Relaxed structures from a DFT study of Fe on Ga's site at the Sb core of the 90° Shockley partial in GaSb (F-43m)

They can include metastable forms and reference structures, such as a clean host or a free molecule. Learned potentials proposed many of the starting structures, and made any amorphous part.

The defect in the dipole's cell (FeGa287Sb288, charge -1, net moment 4 μB), relaxed in r2SCAN:
576
Lattice="21.2393 -21.3152 0.0118 23.7565 21.3152 -0.032 0 0 17.3492" pbc="T T T"
Sb 22.118 -18.207 0.012
Ga 24.593 -17.31 0.01
Sb 24.488 -14.654 0.007
Sb 16.977 -14.633 0.008
Ga 19.485 -13.748 0.011
Ga 26.955 -13.72 0.002
Sb 11.884 -11.088 0.017
Sb 19.446 -11.085 0.008
Sb 26.92 -11.079 0
Ga 21.954 -10.205 0.005
Sb 29.426 -7.567 -0.004
Sb 21.984 -7.545 0.007
Ga 24.491 -6.656 0.003
Ga 31.918 -6.702 0.017
Ga 9.302 -6.619 0.016
Ga 16.984 -6.642 0
Sb 31.966 -4.057 0.024
Sb 39.192 -4.093 -0.013
Sb 9.21 -3.955 0.018
Sb 24.608 -3.996 0.002
Ga 4.144 -3.103 0.017
Ga 19.655 -3.106 0.001
Ga 27.118 -3.099 -0.002
Sb 20.011 -0.459 0.001
Ga 1.224 0.448 0.035
Sb 22.861 3.102 -0.002
Sb 38.348 3.077 0.008
Sb 15.519 3.234 -0.001
Ga 25.389 4.005 0
Ga 40.842 4.02 -0.015
Ga 17.998 4.055 0.002
Sb 33.105 6.611 0.014
Sb 18.068 6.688 0.006
Sb 25.506 6.663 -0.001
Ga 28.031 7.54 0.005
Ga 35.633 7.533 -0.008
Ga 20.553 7.565 -0.002
Sb 13.124 10.183 -0.015
Sb 20.574 10.211 0.003
Sb 28.066 10.206 -0.001
Ga 15.606 11.054 0.028
Ga 23.061 11.108 -0.007
Ga 30.583 11.096 0.011
Sb 23.021 13.764 -0.009
Sb 30.554 13.767 -0.005
Ga 18.046 14.582 -0.012
Ga 25.513 14.655 -0.012
Sb 25.405 17.313 -0.018
Ga 20.389 18.185 -0.014
Sb 3.768 -0.447 0.099
Ga 8.598 0.429 0.078
Ga 33.111 3.919 0.085
Sb 15.575 13.691 0.073
Ga 34.455 -3.208 0.185
Ga 14.948 0.675 0.341
Sb 34.88 -0.621 0.726
Ga 12.659 0.662 1.338
Sb 37.57 -0.642 1.906
Sb 13.227 -3.858 2.002
Sb 11.879 3.154 2.022
Sb 30.627 -11.098 2.145
Ga 13.173 -6.546 2.093
Ga 15.857 -3.044 2.142
Sb 31.225 -0.547 2.135
Ga 26.285 0.453 2.095
Ga 42.5 0.471 2.141
Ga 7.03 4.054 2.12
Ga 14.29 4.147 2.133
Ga 9.417 7.59 2.096
Ga 24.114 18.195 2.147
Sb 18.383 -18.191 2.176
Ga 20.873 -17.295 2.181
Sb 20.751 -14.642 2.176
Sb 28.19 -14.623 2.153
Ga 15.67 -13.773 2.177
Ga 23.243 -13.758 2.173
Sb 15.66 -11.09 2.17
Sb 23.199 -11.103 2.17
Ga 33.126 -10.282 2.161
Ga 10.624 -10.16 2.192
Ga 18.182 -10.198 2.18
Ga 25.688 -10.207 2.172
Sb 33.11 -7.658 2.169
Sb 25.711 -7.558 2.17
Sb 10.634 -7.462 2.179
Sb 18.215 -7.527 2.186
Ga 20.742 -6.654 2.178
Ga 28.204 -6.681 2.162
Sb 5.453 -3.968 2.195
Sb 20.866 -3.992 2.184
Sb 28.292 -4.032 2.163
Ga 37.974 -3.251 2.169
Ga 30.773 -3.154 2.187
Ga 23.393 -3.093 2.169
Ga 7.961 -3.02 2.23
Sb 16.413 -0.429 2.243
Sb 23.731 -0.444 2.152
Ga 18.905 0.446 2.203
Ga 5.081 0.457 2.25
Sb 34.371 2.988 2.247
Sb 4.595 3.1 2.168
Sb 19.152 3.102 2.173
Sb 26.652 3.1 2.152
Ga 36.929 3.908 2.162
Ga 21.65 3.999 2.17
Ga 29.233 3.95 2.161
Sb 29.306 6.63 2.162
Sb 36.908 6.603 2.152
Sb 21.767 6.655 2.167
Sb 14.353 6.757 2.169
Ga 31.851 7.5 2.202
Ga 16.847 7.563 2.175
Ga 24.266 7.559 2.166
Sb 16.853 10.195 2.189
Sb 24.306 10.219 2.165
Sb 31.871 10.198 2.177
Ga 19.329 11.09 2.171
Ga 26.812 11.112 2.165
Sb 19.285 13.736 2.17
Sb 26.786 13.776 2.16
Ga 21.759 14.638 2.161
Ga 29.294 14.682 2.166
Sb 21.645 17.291 2.151
Sb 23.765 20.853 2.158
Ga 35.577 -6.784 2.277
Sb 35.527 -4.153 2.385
Sb 7.673 -0.357 2.415
Fe 33.582 0.507 2.712
Sb 12.669 -0.379 3.87
Ga 12.078 -2.973 4.226
Sb 41.208 -0.459 4.244
Ga 29.917 0.404 4.216
Ga 38.622 0.45 4.179
Ga 10.674 4.107 4.221
Sb 10.657 6.735 4.25
Sb 22.126 -18.204 4.348
Sb 16.971 -14.65 4.34
Sb 24.481 -14.657 4.343
Ga 19.481 -13.762 4.343
Ga 26.959 -13.768 4.336
Sb 19.447 -11.1 4.341
Sb 26.907 -11.123 4.336
Ga 29.388 -10.252 4.32
Ga 14.395 -10.154 4.329
Ga 21.955 -10.216 4.34
Sb 21.989 -7.557 4.339
Sb 29.381 -7.622 4.332
Sb 14.41 -7.461 4.303
Ga 31.88 -6.841 4.339
Ga 24.491 -6.657 4.336
Sb 31.869 -4.229 4.333
Sb 24.609 -4.002 4.332
Ga 19.62 -3.084 4.349
Ga 27.113 -3.107 4.326
Sb 27.405 -0.458 4.295
Ga 1.243 0.458 4.327
Sb 30.471 3.033 4.345
Sb 15.438 3.1 4.276
Sb 22.876 3.103 4.333
Sb 38.313 3.102 4.307
Sb 8.206 3.227 4.323
Ga 17.925 3.984 4.335
Ga 25.407 4 4.321
Ga 40.834 4.002 4.306
Sb 18.037 6.638 4.341
Sb 25.522 6.666 4.327
Ga 20.526 7.532 4.333
Ga 35.632 7.511 4.33
Ga 13.129 7.6 4.335
Ga 28.049 7.553 4.324
Sb 13.118 10.222 4.341
Sb 20.56 10.184 4.333
Sb 28.092 10.229 4.326
Ga 23.046 11.092 4.333
Ga 30.614 11.142 4.334
Sb 23.008 13.748 4.329
Sb 30.62 13.832 4.327
Ga 18.046 14.604 4.346
Ga 25.499 14.64 4.325
Sb 25.382 17.296 4.318
Ga 20.396 18.206 4.312
Ga 24.602 -17.306 4.35
Sb 11.884 -11.103 4.354
Ga 16.957 -6.605 4.353
Ga 9.387 -6.497 4.357
Sb 39.203 -4.064 4.356
Sb 17.046 -3.933 4.363
Sb 9.411 -3.787 4.359
Ga 4.11 -3.117 4.35
Sb 3.753 -0.458 4.351
Sb 19.991 -0.438 4.424
Ga 15.154 0.429 4.391
Ga 22.543 0.452 4.359
Ga 33.107 3.865 4.416
Sb 33.104 6.576 4.395
Ga 15.617 11.04 4.364
Sb 15.595 13.667 4.402
Ga 34.265 -3.248 4.567
Ga 8.788 0.66 4.689
Sb 33.758 -0.659 5.06
Ga 11.071 0.65 5.693
Sb 31.138 -0.68 6.293
Sb 37.649 -0.501 6.428
Ga 42.482 0.454 6.415
Sb 11.82 3.139 6.37
Ga 9.429 7.573 6.439
Sb 18.358 -18.204 6.51
Ga 20.855 -17.31 6.516
Sb 20.74 -14.652 6.516
Sb 28.189 -14.614 6.52
Ga 23.235 -13.769 6.514
Ga 15.701 -13.745 6.507
Sb 15.674 -11.073 6.493
Sb 23.189 -11.113 6.512
Sb 30.631 -11.106 6.486
Ga 33.118 -10.251 6.522
Ga 10.624 -10.167 6.521
Ga 18.195 -10.197 6.507
Ga 25.678 -10.222 6.502
Sb 25.694 -7.574 6.507
Sb 33.109 -7.628 6.532
Sb 10.633 -7.47 6.522
Sb 18.229 -7.534 6.503
Ga 20.753 -6.657 6.506
Ga 28.186 -6.713 6.502
Ga 13.168 -6.551 6.493
Sb 28.245 -4.073 6.507
Sb 5.426 -4.004 6.508
Sb 20.878 -4 6.502
Sb 13.215 -3.86 6.482
Ga 30.732 -3.275 6.487
Ga 37.952 -3.163 6.509
Ga 23.405 -3.101 6.502
Ga 7.92 -3.049 6.506
Sb 23.76 -0.454 6.513
Ga 26.273 0.47 6.484
Sb 4.595 3.113 6.509
Sb 19.129 3.092 6.507
Sb 26.634 3.114 6.498
Ga 14.306 4.003 6.462
Ga 21.642 3.986 6.497
Ga 29.195 3.985 6.477
Ga 37.034 3.979 6.52
Ga 7.042 4.066 6.52
Sb 21.76 6.647 6.501
Sb 14.331 6.653 6.483
Sb 29.291 6.655 6.5
Sb 36.949 6.651 6.497
Ga 16.817 7.527 6.509
Ga 24.265 7.543 6.495
Ga 31.828 7.534 6.529
Sb 16.841 10.169 6.53
Sb 24.302 10.204 6.498
Sb 31.863 10.219 6.51
Ga 19.324 11.061 6.502
Ga 26.809 11.092 6.495
Sb 19.293 13.706 6.498
Sb 26.774 13.755 6.491
Ga 21.758 14.644 6.495
Ga 29.279 14.652 6.489
Sb 21.648 17.302 6.485
Ga 24.121 18.206 6.486
Sb 23.793 20.868 6.462
Ga 35.595 -6.799 6.582
Sb 35.559 -4.172 6.648
Ga 15.81 -3.004 6.555
Sb 7.333 -0.434 6.612
Ga 4.853 0.451 6.557
Ga 18.677 0.451 6.582
Sb 34.523 3.041 6.629
Sb 16.073 -0.345 6.738
Ga 35.204 0.449 6.951
Sb 11.07 -0.411 8.202
Ga 30.126 0.436 8.548
Ga 38.893 0.431 8.546
Sb 14.443 -7.515 8.638
Ga 11.709 -3.003 8.552
Sb 27.541 -0.458 8.603
Sb 41.379 -0.467 8.625
Sb 30.476 3.08 8.636
Ga 10.687 4.086 8.557
Sb 10.649 6.712 8.607
Ga 13.133 7.554 8.648
Sb 22.119 -18.208 8.686
Ga 24.594 -17.31 8.685
Sb 24.489 -14.653 8.682
Sb 16.972 -14.639 8.682
Ga 19.482 -13.751 8.686
Ga 26.955 -13.72 8.677
Sb 11.881 -11.098 8.693
Sb 19.443 -11.088 8.683
Sb 26.92 -11.079 8.674
Ga 14.404 -10.194 8.666
Ga 21.952 -10.207 8.681
Ga 29.412 -10.209 8.655
Sb 29.427 -7.566 8.671
Sb 21.983 -7.547 8.682
Ga 24.49 -6.656 8.678
Ga 31.919 -6.704 8.694
Ga 9.302 -6.62 8.691
Ga 16.982 -6.645 8.675
Sb 31.964 -4.056 8.694
Sb 39.201 -4.1 8.653
Sb 9.21 -3.955 8.692
Sb 17.104 -3.984 8.669
Sb 24.606 -3.996 8.68
Ga 4.143 -3.103 8.691
Ga 19.655 -3.107 8.675
Ga 27.117 -3.099 8.671
Sb 20.014 -0.46 8.675
Ga 1.225 0.448 8.707
Ga 22.529 0.455 8.656
Sb 8.269 3.107 8.658
Sb 22.862 3.102 8.67
Sb 38.349 3.06 8.675
Sb 15.52 3.233 8.673
Ga 33.08 3.9 8.731
Ga 25.391 4.004 8.666
Ga 40.843 4.015 8.663
Ga 17.998 4.056 8.675
Sb 33.099 6.597 8.693
Sb 18.068 6.689 8.679
Sb 25.506 6.663 8.67
Ga 28.031 7.538 8.671
Ga 35.628 7.519 8.664
Ga 20.553 7.564 8.671
Sb 13.125 10.18 8.658
Sb 20.574 10.211 8.675
Sb 28.066 10.204 8.671
Ga 15.609 11.046 8.7
Ga 23.061 11.107 8.666
Ga 30.583 11.093 8.682
Sb 15.581 13.681 8.743
Sb 23.02 13.763 8.663
Sb 30.554 13.765 8.668
Ga 18.051 14.576 8.66
Ga 25.513 14.654 8.662
Sb 25.405 17.312 8.654
Ga 20.396 18.182 8.657
Sb 3.768 -0.448 8.772
Ga 8.598 0.429 8.752
Ga 34.466 -3.265 8.867
Ga 14.949 0.675 9.015
Sb 34.987 -0.688 9.385
Ga 12.66 0.662 10.012
Sb 37.626 -0.658 10.597
Sb 13.226 -3.859 10.676
Sb 11.88 3.153 10.697
Sb 28.19 -14.624 10.827
Ga 23.245 -13.756 10.847
Sb 15.65 -11.107 10.845
Sb 23.201 -11.101 10.845
Sb 30.627 -11.101 10.819
Ga 33.127 -10.289 10.835
Ga 25.691 -10.204 10.846
Sb 33.114 -7.665 10.843
Sb 25.715 -7.552 10.845
Ga 28.21 -6.673 10.837
Ga 13.172 -6.548 10.768
Sb 28.301 -4.018 10.839
Ga 38.002 -3.273 10.846
Ga 23.389 -3.094 10.845
Ga 15.856 -3.044 10.816
Sb 31.098 -0.501 10.803
Sb 23.725 -0.445 10.83
Ga 26.275 0.457 10.772
Ga 42.508 0.47 10.813
Sb 4.595 3.1 10.843
Sb 19.153 3.103 10.847
Sb 26.642 3.103 10.828
Ga 36.932 3.853 10.839
Ga 21.652 3.999 10.843
Ga 29.217 3.96 10.835
Ga 7.031 4.053 10.795
Ga 14.29 4.146 10.807
Sb 29.299 6.636 10.837
Sb 36.884 6.565 10.828
Sb 21.767 6.655 10.841
Sb 14.354 6.756 10.843
Ga 9.418 7.588 10.771
Ga 16.849 7.561 10.85
Ga 24.267 7.558 10.84
Sb 24.305 10.218 10.839
Ga 19.331 11.088 10.845
Ga 26.812 11.11 10.838
Sb 19.288 13.734 10.844
Sb 26.786 13.774 10.834
Ga 21.762 14.636 10.835
Ga 29.293 14.681 10.839
Sb 21.648 17.288 10.825
Ga 24.117 18.193 10.822
Sb 23.771 20.852 10.832
Sb 18.388 -18.193 10.851
Ga 20.877 -17.295 10.855
Sb 20.752 -14.642 10.85
Ga 15.655 -13.797 10.853
Ga 10.623 -10.163 10.865
Ga 18.174 -10.208 10.854
Sb 10.633 -7.464 10.853
Sb 18.21 -7.535 10.861
Ga 20.738 -6.658 10.853
Sb 5.452 -3.969 10.868
Sb 20.862 -3.995 10.86
Ga 30.798 -3.159 10.866
Ga 7.96 -3.021 10.904
Sb 16.414 -0.43 10.917
Ga 18.907 0.447 10.877
Ga 5.08 0.456 10.924
Ga 31.844 7.501 10.875
Sb 16.855 10.192 10.864
Sb 31.869 10.198 10.85
Ga 35.588 -6.816 10.954
Sb 34.285 3.005 10.963
Sb 35.558 -4.188 11.056
Sb 7.672 -0.358 11.089
Ga 33.545 0.438 11.293
Sb 12.669 -0.379 12.544
Ga 12.078 -2.973 12.899
Sb 41.226 -0.464 12.92
Ga 29.878 0.439 12.931
Ga 38.651 0.449 12.88
Ga 10.674 4.106 12.896
Sb 10.657 6.734 12.924
Sb 22.128 -18.204 13.023
Ga 24.603 -17.306 13.024
Sb 16.97 -14.652 13.016
Sb 24.482 -14.657 13.017
Ga 19.481 -13.762 13.017
Ga 26.96 -13.768 13.01
Sb 11.882 -11.107 13.027
Sb 19.447 -11.1 13.016
Sb 26.907 -11.123 13.01
Ga 29.389 -10.253 12.994
Ga 14.393 -10.158 13.003
Ga 21.955 -10.216 13.014
Sb 21.988 -7.557 13.013
Sb 29.381 -7.622 13.006
Sb 14.409 -7.464 12.976
Ga 31.881 -6.849 13.011
Ga 24.491 -6.657 13.011
Ga 16.956 -6.607 13.027
Ga 9.386 -6.497 13.03
Sb 31.878 -4.235 13.011
Sb 39.213 -4.072 13.041
Sb 24.608 -4.001 13.007
Sb 17.044 -3.934 13.037
Sb 9.411 -3.787 13.033
Ga 4.11 -3.118 13.025
Ga 19.618 -3.084 13.024
Ga 27.114 -3.108 13.005
Sb 3.753 -0.458 13.026
Sb 27.384 -0.454 12.981
Ga 1.243 0.457 13.003
Ga 22.54 0.453 13.038
Sb 15.439 3.1 12.951
Sb 22.875 3.104 13.01
Sb 30.44 3.057 13.036
Sb 38.32 3.094 12.992
Sb 8.206 3.227 12.998
Ga 17.926 3.984 13.009
Ga 25.405 4.002 13.003
Ga 40.841 4.003 12.979
Sb 18.038 6.638 13.017
Sb 25.52 6.668 13.004
Ga 20.527 7.532 13.009
Ga 35.629 7.506 13.008
Ga 13.13 7.598 13.01
Ga 28.046 7.553 13.005
Sb 13.12 10.219 13.016
Sb 20.56 10.184 13.009
Sb 28.09 10.229 13.003
Ga 15.62 11.033 13.043
Ga 23.047 11.091 13.009
Ga 30.612 11.145 13.008
Sb 23.009 13.747 13.005
Sb 30.619 13.834 13
Ga 18.052 14.597 13.024
Ga 25.499 14.639 13
Sb 25.382 17.295 12.993
Ga 20.405 18.2 12.99
Sb 19.989 -0.438 13.099
Ga 15.154 0.429 13.065
Ga 33.064 3.892 13.145
Sb 33.093 6.59 13.077
Sb 15.602 13.659 13.086
Ga 34.287 -3.288 13.22
Ga 8.788 0.659 13.364
Sb 33.795 -0.696 13.744
Ga 11.071 0.65 14.367
Sb 31.151 -0.672 14.957
Sb 11.82 3.139 15.044
Sb 37.658 -0.5 15.108
Ga 42.485 0.455 15.099
Ga 14.306 4.003 15.137
Ga 9.429 7.573 15.114
Sb 23.795 20.868 15.14
Sb 18.36 -18.203 15.186
Ga 20.857 -17.309 15.189
Sb 20.741 -14.652 15.19
Sb 28.189 -14.615 15.195
Ga 23.236 -13.768 15.188
Ga 15.703 -13.743 15.183
Sb 15.674 -11.071 15.167
Sb 23.19 -11.112 15.186
Sb 30.632 -11.106 15.16
Ga 33.119 -10.252 15.196
Ga 10.624 -10.164 15.194
Ga 18.196 -10.196 15.182
Ga 25.68 -10.22 15.177
Sb 25.697 -7.571 15.181
Sb 33.109 -7.628 15.206
Sb 10.633 -7.468 15.195
Sb 18.229 -7.533 15.177
Ga 20.753 -6.657 15.18
Ga 28.19 -6.71 15.177
Ga 13.168 -6.55 15.166
Sb 28.253 -4.068 15.181
Sb 5.426 -4.003 15.183
Sb 20.877 -3.999 15.176
Sb 13.215 -3.859 15.156
Ga 30.745 -3.275 15.165
Ga 37.953 -3.163 15.186
Ga 23.404 -3.1 15.178
Ga 7.92 -3.049 15.181
Ga 15.809 -3.004 15.23
Sb 23.756 -0.453 15.192
Ga 4.852 0.451 15.232
Ga 26.268 0.472 15.178
Sb 4.595 3.113 15.184
Sb 19.128 3.092 15.182
Sb 26.63 3.116 15.182
Ga 21.641 3.986 15.174
Ga 29.19 3.987 15.191
Ga 37.037 3.984 15.199
Ga 7.042 4.066 15.194
Sb 21.76 6.648 15.177
Sb 14.331 6.653 15.159
Sb 29.289 6.657 15.184
Sb 36.951 6.656 15.174
Ga 16.817 7.526 15.186
Ga 24.265 7.544 15.173
Ga 31.823 7.547 15.213
Sb 16.841 10.168 15.21
Sb 24.302 10.204 15.174
Sb 31.86 10.228 15.186
Ga 19.324 11.06 15.179
Ga 26.808 11.093 15.172
Sb 19.294 13.706 15.179
Sb 26.774 13.756 15.167
Ga 21.759 14.643 15.172
Ga 29.279 14.652 15.165
Sb 21.649 17.301 15.166
Ga 24.122 18.205 15.163
Ga 35.593 -6.794 15.258
Sb 35.556 -4.166 15.333
Sb 7.333 -0.433 15.287
Ga 18.675 0.451 15.258
Sb 34.524 3.049 15.307
Sb 16.071 -0.345 15.413
Ga 35.225 0.464 15.643
Sb 11.07 -0.411 16.877
Ga 11.709 -3.003 17.227
Ga 38.882 0.443 17.236
Ga 10.688 4.087 17.232
Ga 14.407 -10.187 17.34
Ga 29.412 -10.21 17.328
Sb 14.445 -7.51 17.312
Sb 17.104 -3.982 17.343
Sb 27.562 -0.462 17.276
Sb 41.369 -0.465 17.303
Ga 30.166 0.411 17.286
Ga 22.526 0.455 17.335
Sb 8.269 3.108 17.333
Sb 30.507 3.066 17.323
Sb 10.649 6.713 17.282
Ga 13.133 7.557 17.323
